DFT results

At the r²SCAN level, O6ScSr2Ta (space group P21/c, monoclinic) shows an energy offset between the first and second valence bands of 0.00 eV.

According to r2SCAN+rVV10, Cs2Se4TlV (space group I-42m, tetragonal) has an energy offset between the first and second valence bands of 0.08 eV.

According to r2SCAN+rVV10, Rb2SeCl4 (space group I4/mmm) has an energy offset between the first and second valence bands of 1.06 eV.

At the r2SCAN+rVV10 level, ClDyH2O2 (space group P21/m, monoclinic) shows an energy offset between the first and second valence bands of 0.08 eV.

At the r2SCAN+rVV10 level, HgCdSe2 (space group I-42d) shows an energy offset between the first and second valence bands of 0.00 eV.

According to r²SCAN, TiSi2O6 (space group Pbca) has an energy offset between the first and second valence bands of 0.00 eV.

At the r²SCAN level, F2O3Sr4 (space group C2/m, monoclinic) shows an energy offset between the first and second valence bands of 0.01 eV.

According to r²SCAN, O7P2Sb (space group P21/c, monoclinic) has an energy offset between the first and second valence bands of 0.00 eV.

At the r²SCAN level, K2MgO10Si4 (space group P-1, triclinic) shows an energy offset between the first and second valence bands of 0.05 eV.

According to r²SCAN, La2BiAsO6 (space group Cmc21) has an energy offset between the first and second valence bands of 0.14 eV.

At the r2SCAN+rVV10 level, LaGaSe2 (space group Cm) shows an energy offset between the first and second valence bands of 0.38 eV.

According to r2SCAN+rVV10, K3La2PrS6 (space group C2/m) has an energy offset between the first and second valence bands of 0.00 eV.

According to r²SCAN, H6Mg3Mo (space group R-3, rhombohedral) has an energy offset between the first and second valence bands of 0.34 eV.

According to r2SCAN+rVV10, ordered Ba0.8Ca0.2Se (space group R-3m, rhombohedral) has an energy offset between the first and second valence bands of 0.03 eV.

At the r2SCAN+rVV10 level, BrClIOTa (space group C2/m, monoclinic) shows an energy offset between the first and second valence bands of 0.06 eV.

According to r²SCAN, O8P2SrZr (space group P-1, triclinic) has an energy offset between the first and second valence bands of 0.03 eV.

According to r²SCAN, BaF6Sn2 (space group C2/c, monoclinic) has an energy offset between the first and second valence bands of 0.03 eV.

At the r²SCAN level, β-Li3PO4 (space group Pmn21) shows an energy offset between the first and second valence bands of 0.10 eV.

At the r2SCAN+rVV10 level, C3H9N3O3 (space group P-1, triclinic) shows an energy offset between the first and second valence bands of 0.00 eV.

At the r²SCAN level, AgAuF6 (space group P312, trigonal) shows an energy offset between the first and second valence bands of 0.06 eV.

According to r²SCAN, HLa2NTe (space group I-4m2, tetragonal) has an energy offset between the first and second valence bands of 0.00 eV.

At the r2SCAN+rVV10 level, C10H7Br2NO3S (space group P-1, triclinic) shows an energy offset between the first and second valence bands of 0.01 eV.

At the r²SCAN level, Ca6N3I2Cl (space group P-3m1) shows an energy offset between the first and second valence bands of 0.00 eV.

At the r2SCAN+rVV10 level, Cl2La2Si (space group R-3m, rhombohedral) shows an energy offset between the first and second valence bands of 0.00 eV.